When ZrB2 (P6/mmm) (AlB2-type structure, in shear on (11-22) along [11-2-3], other stresses relaxed) is calculated with DFT-r2SCAN, the separation of the neighboring boron atoms pulled apart most when sheared to 17.5% strain is 1.976 angstrom.